Nb₂Ga₃ (P4/m, no. 83); r²SCAN; occupation n_4d per Nb atom 4.4; occupied Nb 4d band center relative to the Fermi level -2.57 eV; occupation n_4s per Ga atom 1.0; occupied Ga 4s band center relative to the Fermi level -7.24 eV; occupation n_4p per Ga atom 2.1; occupied Ga 4p band center relative to the Fermi level -3.91 eV
Ba2MgIn2Sb4 (C2/m); r2SCAN+rVV10; occupation n_5p per Ba atom 6.0; occupied Ba 5p band center relative to the Fermi level -14.40 eV; occupation n_5s per In atom 1.3; occupied In 5s band center relative to the Fermi level -6.03 eV; occupation n_5p per In atom 2.0; occupation n_5s per Sb atom 1.7
Cs₃Mg₂CdF₉ (P3̄m1, no. 164); r²SCAN; occupation n_5p per Cs atom 5.9; normalized first moment of the occupied Cs 5p projected density of states about the VBM -3.90 eV; occupation n_4d per Cd atom 10; normalized first moment of the occupied Cd 4d projected density of states about the VBM -4.89 eV; occupation n_2p per F atom 5.8; normalized first moment of the occupied F 2p projected density of states about the VBM -1.00 eV
RbGeClF₂ (P2₁/m, no. 11); r2SCAN+rVV10; occupation n_3p per Cl atom 5.5; normalized first moment of the occupied Cl 3p projected density of states about the VBM -2.33 eV; occupation n_2p per F atom 5.6; normalized first moment of the occupied F 2p projected density of states about the VBM -4.16 eV
V₂P₅ (Pnma, no. 62); r²SCAN; occupation n_3d per V atom 4.1; occupied V 3d band center relative to the Fermi level -2.63 eV; occupation n_3p per P atom 3.4; occupied P 3p band center relative to the Fermi level -4.88 eV
C₃₆H₃₈N₄O₂ (C2, no. 5); r2SCAN+rVV10; occupation n_2p per N atom 3.7; normalized first moment of the occupied N 2p projected density of states about the VBM -4.89 eV
TaW₄Si₁₀ (I4/mmm, no. 139); r²SCAN; occupation n_5d per Ta atom 4.5; occupied Ta 5d band center relative to the Fermi level -2.92 eV; occupation n_5d per W atom 5.4; occupied W 5d band center relative to the Fermi level -3.27 eV; occupation n_3p per Si atom 2.7; occupied Si 3p band center relative to the Fermi level -4.87 eV
hexagonal Gd(OH)₃; r²SCAN; occupation n_5d per Gd atom 1.1; normalized first moment of the occupied Gd 5d projected density of states about the VBM -2.82 eV; occupation n_4f per Gd atom 7.1; normalized first moment of the occupied Gd 4f projected density of states about the VBM -2.11 eV; occupation n_2p per O atom 4.9; normalized first moment of the occupied O 2p projected density of states about the VBM -2.49 eV
Li₃Ba₂CdBi₄ (P4̄m2, no. 115); r2SCAN+rVV10; occupation n_6p per Bi atom 4.4; occupied Bi 6p band center relative to the Fermi level -2.18 eV
Li2Pt3B (P4332); r²SCAN; occupation n_5d per Pt atom 9.0; occupied Pt 5d band center relative to the Fermi level -3.17 eV; occupation n_2p per B atom 2.6; occupied B 2p band center relative to the Fermi level -4.62 eV
Ce2Mo2C3 (C2/m); r²SCAN; occupation n_5d per Ce atom 2.3; occupation n_4f per Ce atom 1.0; occupied Ce 4f band center relative to the Fermi level -0.91 eV; occupation n_4d per Mo atom 4.9; occupied Mo 4d band center relative to the Fermi level -2.97 eV; occupation n_2p per C atom 3.0
PbBiS₂F (P4/nmm, no. 129); r2SCAN+rVV10; occupation n_6p per Bi atom 1.9; normalized first moment of the occupied Bi 6p projected density of states about the VBM -3.23 eV; occupation n_3p per S atom 4.6; normalized first moment of the occupied S 3p projected density of states about the VBM -2.02 eV; occupation n_2p per F atom 5.6; normalized first moment of the occupied F 2p projected density of states about the VBM -4.12 eV
Au₁₄GaSb (Amm2, no. 38); r²SCAN; occupation n_5s per Sb atom 1.9; occupied Sb 5s band center relative to the Fermi level -9.35 eV; occupation n_5p per Sb atom 3.4; occupied Sb 5p band center relative to the Fermi level -4.27 eV
Nb₃Te₂Se₄ (P3m1, no. 156); r2SCAN+rVV10; occupation n_4p per Se atom 4.3; occupied Se 4p band center relative to the Fermi level -3.05 eV
In(SeO₃)F (P2₁/m, no. 11); r²SCAN; occupation n_5s per In atom 0.5; normalized first moment of the occupied In 5s projected density of states about the VBM -5.81 eV; occupation n_5p per In atom 0.7; normalized first moment of the occupied In 5p projected density of states about the VBM -4.18 eV; occupation n_4p per Se atom 2.1; normalized first moment of the occupied Se 4p projected density of states about the VBM -4.77 eV
BaCoGe (P4/nmm); r2SCAN+rVV10; occupation n_5p per Ba atom 6.0; occupied Ba 5p band center relative to the Fermi level -13.98 eV; occupation n_3d per Co atom 7.9; occupied Co 3d band center relative to the Fermi level -2.14 eV; occupation n_4s per Ge atom 1.6; occupied Ge 4s band center relative to the Fermi level -8.61 eV